reaction Nb(N(CH3)2)2* + H* → Nb(N(CH3)2)* + HN(CH3)2* on Si-terminated NbSi2(10-12) by rev-vdW-DF2 (remark: this method puts whole depositions too far uphill) => reaction energy for separately adsorbed reactants and products 0.41 eV
a-In-Ga-Zn-O (In:Ga:Zn = 1:1:4) containing an H_i defect, sample #2, 156 atoms by DD-PBE0 (remark: a learned potential made the glass; the activation energy is too high, to judge by measurements) => macroscopic migration barrier, highest saddle on the easiest long-range path minus deepest-site energy, q = +1 1.40 eV
SnO2 (P42/mnm) with Mo on 6.25% of the Sn sites (1.7×10²¹ cm⁻³), periodic array of neutral dopants, at the undoped r2SCAN lattice, no spin-orbit coupling by r²SCAN (remark: not checked against measurements; dopant states pin the Fermi level, so the carrier count is an estimate) => mean energy of the minority-spin Mo d level in the conduction band (above the valence band edge) 3.96 eV, bottom of the minority-spin Mo d level in the conduction band (above the valence band edge) 3.53 eV, top of the minority-spin Mo d level in the conduction band (above the valence band edge) 4.74 eV, occupancy of the minority-spin Mo d level in the conduction band 0.0 %, share on Mo of the minority-spin Mo d level in the conduction band 68 %
hydroxylated (-111) surface of monoclinic HfO<sub>2</sub> with 2.3 terminal and 2.3 bridging OH groups per nm², Cl atom (bonded to Cl; accepting an H bond from O) of intact adsorbed Cl2, coverage = 0.76/nm2 by r2SCAN+rVV10 => chlorine–chlorine bond length 2.09 Å, H···A distance as acceptor A in O–H···A 2.43 Å, z coordinate relative to the highest non-hydrogen atom of the slab without adsorbate 1.9 Å
zinc blende AlN doped with 8.33% La on the cation sites, cell and ions relaxed to zero stress, single Al<sub>44</sub>La<sub>4</sub>N<sub>48</sub> SQS cell by HSE06 on r2SCAN+rVV10 geometries (remark: not checked against measurements) => energy relative to the wurtzite phase 58.1 meV per formula unit
*CH<sub>3</sub>C(O)CHCHCHC → *CH<sub>2</sub>C(O)CHCHCHC + *H over Rh(211) by rev-vdW-DF2 => TS C···H distance (bond cleavage) 1.49 Å, magnitude of the TS imaginary frequency with the slab atoms held fixed 843 cm-1, total net Bader charge of the adsorbed species in the TS geometry -0.79 e, zero-point energy correction to the forward activation energy -0.15 eV
W(110) (clean surface), reaction Hf(NMe2)4 → C8H23HfN4* + H* (by C-H scission; Hf(NMe2)4 = tetrakis(dimethylamido)hafnium) at a full inhibitor layer of CF3COOH (bound by CF3COOH → C2OF3* + O* + ½ H2; 3.4 per nm²), less one molecule per cell,, cell footprint 1.48 nm², gas pressure set to 10 Pa by transition-state theory on r2SCAN+rVV10 (remark: not checked against measurements; a product has no bond to the surface, and might desorb; with estimated vibrations) => log10(k<sub>rev</sub>/s⁻¹) at 250 °C 7.5
CH<sub>3</sub>C(C)C(CH<sub>2</sub>)CH<sub>3</sub>* + O* -> CH<sub>3</sub>C(CH<sub>2</sub>)C(C)CH<sub>2</sub>* + OH* on Ru (10-15) by harmonic transition-state theory on optB88-vdW//rev-vdW-DF2 (remark: the same calculation in rev-vdW-DF2 missed its lab check on barriers) => log10 of the forward rate constant in site⁻¹ s⁻¹ at 200 °C and unit coverages -0.1, log10 of the forward rate constant in site⁻¹ s⁻¹ at 300 °C and unit coverages 2.2, log10 of the forward rate constant in site⁻¹ s⁻¹ at 400 °C and unit coverages 3.8, 300 °C reverse rate constant per site at unit coverages, log10(k/s⁻¹) 1.6